Simulation summary

We ran hybrid DFT (HSE06) on a substitutional Ru impurity at the Al site in alpha-Al2O3 (charge +2, spin 3/2, about C3 symmetry, nucleus: Ru with 6 O at 1.89 to 1.96 Å, part of the defect and with the most spin) (remark: transition-metal guests' couplings missed their lab check; the orbital term is left out, and may be large) and found that its isotropic ¹⁰¹Ru hyperfine coupling a is 69.6 MHz and its axial ¹⁰¹Ru hyperfine coupling b (A∥ = a + 2b) is -0.25 MHz.